First-principles data

Sr4WFe3O12 (space group P4/mmm) by MACE-MPA-0 (machine-learned potential) -> min. optical phonon freq. at Γ (imag. as negative) -135.7 cm⁻¹
tetragonal ordered InP0.5As0.5 (space group P-4m2, No. 115), (110) in-plane biaxial strain of +1% by GFN1-xTB (tight binding) -> min. optical phonon freq. at Γ (imag. as negative) 35.32 cm⁻¹
orthorhombic CoB (space group Cmcm, No. 63) by PET-OMat-S (machine-learned potential) -> min. optical phonon freq. at Γ (imag. as negative) 184.5 cm⁻¹
trigonal HfAsI (space group P3m1, No. 156), (0001) in-plane biaxial strain of -1% by PBE+D3(BJ) -> min. optical phonon freq. at Γ (imag. as negative) 77.56 cm⁻¹, mean electronic dielectric constant ε_∞ 12.68
orthorhombic CaZn2S2Te (space group Imm2, No. 44) by MACE-MPA-0 (machine-learned potential) -> min. optical phonon freq. at Γ (imag. as negative) 27.86 cm⁻¹
trigonal ordered CdS0.5Te0.5 (space group P3m1, No. 156), (0001) in-plane biaxial strain of +0.75% by PET-OMAD-S (machine-learned potential) -> min. optical phonon freq. at Γ (imag. as negative) 31.19 cm⁻¹
ReSeTe, freestanding sheet by PET-OMat-S (machine-learned potential) -> min. optical phonon freq. at Γ (imag. as negative) 133.2 cm⁻¹
trigonal Al3As2Sb (space group P3m1, No. 156), (11-20) in-plane biaxial strain of -4.5% by PET-OMat-S+D3(BJ) (machine-learned potential) -> min. optical phonon freq. at Γ (imag. as negative) 36.55 cm⁻¹
Ti2NiAl3 (space group Pmm2) by EAM (force field) -> min. optical phonon freq. at Γ (imag. as negative) 80.34 cm⁻¹
B20 CoGe (space group P213), at 10 GPa by DFT (LDA) -> min. optical phonon freq. at Γ (imag. as negative) 153.6 cm⁻¹
orthorhombic ordered Mg0.5Zn0.5O (space group Pmn21, No. 31) by DFT-PBEsol -> min. optical phonon freq. at Γ (imag. as negative) 71.78 cm⁻¹, mean electronic dielectric constant ε_∞ 3.687, static refractive index n(0) averaged over directions 1.920
orthorhombic AlPS4 (space group I222, No. 23), +2.4% (001) biaxial strain, out-of-plane dimension fixed by MACE-MPA-0+D3(BJ) (machine-learned potential) (remark: doubtful: it relaxed to a cell whose proportions differ from the given one's by over 8%) -> min. optical phonon freq. at Γ (imag. as negative) 55.20 cm⁻¹